DFT (r2SCAN) run on NiGe6 (R-3m) finished: E_form = 0.0 eV/atom